Calculated properties

1. pristine p(2×2)-reconstructed Si(100) with buckled dimers, Cl atom (bonded to Si of the surface; one of 2 alike) of reacted ZrCl4 (split into Cl2Zr (on Si) and 2 × Cl (on Si)), θ = 0.85 nm⁻²: HSE06 ΔSCF on r2SCAN+rVV10 geometries (remark: not checked against measurements; other products may be lower) Cl 2p3/2 binding energy minus that of Cl bonded to Zr in gaseous ZrCl₄ -2.18 eV
2. GeS₂ (amorphous), reaction Ge-S + HF → Ge-F + H-S of one molecule with one Ge-S bond, a single typical 2.26 Å bond between the attacked Ge (bound to 4 S) and the leaving S (bound to 2 Ge, bond angle 82°): r2SCAN+rVV10 (remark: this method missed its lab check on reaction energies; a learned potential made the glass) reaction free energy ΔG (T = 25 °C, p = 1 bar for each gas) 0.26 eV, reaction free energy ΔG (T = 400 °C, p = 1 bar for each gas) 0.79 eV, reaction free energy ΔG (T = 900 °C, p = 1 bar for each gas) 1.46 eV
3. elementary step CH₃CH(CH₃)N* + * → CH₃C(CH₃)N* + H* on Ni(111): rev-vdW-DF2 carbon-hydrogen distance in the activated complex (bond being broken) 1.51 Å, transition-state imaginary-mode wavenumber with immobile slab atoms, sign dropped 890 1/cm, q_ads(TS), net Bader charge -0.55 e, zero-point energy correction to the forward activation energy -0.18 eV
4. InGaZnO₄ in a low-density amorphous state at 5.24 g/cm³, Zn atom (bonded to 4 O; 3.16 Å from the defect) at an O vacancy (charge 0; the missing O was bonded to 1 Ga and 2 Zn; nearest metals Ga at 1.4 Å, Zn at 1.6 Å, Zn at 2.4 Å, Zn at 3.2 Å and In at 3.5 Å): LAK on r2SCAN geometries (remark: such values missed their lab check; a learned potential made the glass) ⁶⁷Zn NQCC (C_Q) 38.9 MHz
5. gaseous Ga(NH2)2, name: diamidogallium: ωB97M-V//ωB97X-D3(BJ) Ga 4s character of the vertically ionized orbital 35 %, Ga 4p character of the vertically ionized orbital 27 %, N 2p character of the vertically ionized orbital 24 %, H 1s character of the vertically ionized orbital 4 %, contribution from outside the free atoms' occupied shells to the orbital emptied by vertical ionisation 7 %, root-mean-square orbital radius r_rms of the electron removed by vertical ionization 1.8 Å
6. splitting of CH₂OH* into CH₂* and OH* on the Al₃Ta(110) surface with aluminum as the outermost layer: harmonic transition-state theory on optB88-vdW//rev-vdW-DF2 (remark: the same calculation in rev-vdW-DF2 missed its lab check on barriers) decadic logarithm of the forward rate coefficient in s⁻¹ at 200 °C 7.6, decadic logarithm of the forward rate coefficient in s⁻¹ at 300 °C 8.7, decadic logarithm of the forward rate coefficient in s⁻¹ at 400 °C 9.5, base-10 logarithm of the per-site reverse rate constant in s⁻¹ at 300 °C and unit coverages -4.4
7. gas-phase activation of HCl by Ir(acac)(CO) to give the oxidative-addition product IrH(acac)Cl(CO), acac: acetylacetonate: ωB97X-D3(BJ) Cl···H distance for the cleaved bond in the product 2.86 Å, Mayer bond order of the broken Cl-H bond in the product 0.02, length of the newly formed Ir–Cl bond in the product 2.30 Å, Ir-Cl Mayer BO (bond formed, product) 0.88, length of the newly formed Ir–H bond in the product 1.53 Å, Ir-H Mayer BO (bond formed, product) 0.97
8. the reaction Mo(PF3)6(g) + 2 SiH3CH3(g) → MoSi2(s) + 6 PF3(g) + 2 H2(g) + 2 CH4(g): r2SCAN+rVV10//rev-vdW-DF2 (remark: this method missed its lab check, putting depositions too far uphill) electronic reaction energy ΔEr 2.01 eV, ΔG at 200 °C with each gas at 1 bar -3.19 eV, ΔG at 300 °C with each gas at 1 bar -4.18 eV, ΔG at 400 °C with each gas at 1 bar -5.16 eV
9. the (011) surface of monoclinic (P21/c) ZrO2, with water at a chemical potential of -1.5 eV from a free molecule's energy at 0 K, lowest termination found: r2SCAN+rVV10 (remark: this method missed its lab check) surface energy 1.50 J/m²
10. 3C-silicon carbide, magnesium substituting for carbon, 1×10²⁰ cm⁻³ defects in the +4 charge state, Mg displaced on relaxation into an interstitial–vacancy-like pair, without phonon–carrier scattering: r2SCAN + T-matrix and Boltzmann transport (remark: this method missed its lab check on dopants that give free carriers) average phonon-defect relaxation rate 1/τ at 2 THz, mass mismatch only 0.013 ns⁻¹, average phonon-defect relaxation rate 1/τ at 3 THz, mass mismatch only 0.070 ns⁻¹, average phonon-defect relaxation rate 1/τ at 4 THz, mass mismatch only 0.25 ns⁻¹, average phonon-defect relaxation rate 1/τ at 6 THz, mass mismatch only 1.7 ns⁻¹, average phonon-defect relaxation rate 1/τ at 8 THz, mass mismatch only 8.9 ns⁻¹, average phonon-defect relaxation rate 1/τ at 12 THz, mass mismatch only 7.6 ns⁻¹
11. the third transition state in the aqueous cleavage of the Si-N bond of Si(NH2)2F-NHSiH3 (a cluster model of silicon nitride) by acid hydrolysis with H3O⁺, 3 further explicit waters, etchant at 1 mol/L, associative path; at this point: 2 H transfers: ωB97M-V/SMD//B3LYP-D4 WBI of the Si–N bond to the leaving group 0.78, IAO net charge q(Si) of the central atom 1.82 e, IAO charge on the leaving N -1.18 e
12. monoclinic hafnium oxide (P2₁/c), complex formed by an oxygen vacancy defect and tungsten substituting for hafnium, ground-state structure at each charge state q: HSE06 (remark: the supercell may bias an open shell's anisotropy; not checked against measurements) lowest principal value of the force dipole tensor at defect charge q = +1, Fermi level at the top of the valence band (positive when it dilates the crystal) -9.3 eV, middle principal elastic dipole moment at charge +1, Fermi level at VBM (sign convention: positive expands the crystal) -8.4 eV, highest elastic dipole principal value for the defect with charge +1, Fermi level at the top of the valence band (expansion positive) -2.8 eV
13. the reaction Ni(dmap)* → Ni* + dmap* on Si-terminated NiSi2(111), dmap: 1-dimethylamino-2-propoxide: rev-vdW-DF2 (remark: this method missed its lab check; no saddle was found on the path) Ea along the proposed path (from the adsorbed reactant) 0.58 eV
14. Al₂O₃ (amorphous), reaction Al-O + NH3 → Al-NH2 + H-O of one molecule with one Al-O bond, for one representative 1.82 Å Al–O bond, attacked Al coordinated by 5 O, leaving O by 3 Al, at 118° and 132° to the breaking bond: transition-state theory on r2SCAN+rVV10 (remark: not checked against measurements; a learned potential made the glass; other bonds change too; includes the molecule's move from another atom, where it may react more easily; the attacked bond doesn't fully break; no tunnelling or back reaction) log₁₀(k0/s⁻¹) at 25 °C, with the zero-point term absorbed into the prefactor k0 15.0, log₁₀(k0/s⁻¹) at 400 °C, with the zero-point term absorbed into the prefactor k0 14.0, log₁₀(k0/s⁻¹) at 900 °C, with the zero-point term absorbed into the prefactor k0 13.7
15. elementary step CH₃C(CH)N* + * → CH₃C(C)N* + H* on Mo(321): RPBE//rev-vdW-DF2 (remark: not checked against measurements) energy of reaction with all species adsorbed separately -0.37 eV
16. HfCl₄ + SiHCl₃ → Hf(SiCl₃)Cl₃ + HCl (silylation, gas phase): transition-state theory with Eckart tunneling on r2SCAN-D4//ωB97X-D3(BJ) (remark: not checked against measurements) log10 k_HPL at 100 °C (k in cm³/molecule/s) -40.6, log10 k_HPL at 200 °C (k in cm³/molecule/s) -35.1, log10 k_HPL at 300 °C (k in cm³/molecule/s) -31.4, log10 k_HPL at 400 °C (k in cm³/molecule/s) -28.8